Calculated properties

| compound | case | method | remark | ΔE_seg relative to the lowest-energy bulk site in RuAl (negative values favor segregation) [eV] |
|---|---|---|---|---|
| interstitial O at the asymmetric 52.2° grain boundary (3 -4 0)/(2 -11 10) (Σ75) in CsCl-type RuAl | site ranked 90 of 127 from the most stable by a learned potential, 0.75 solute atoms per nm² | RPBE | not checked against measurements | 0.10 |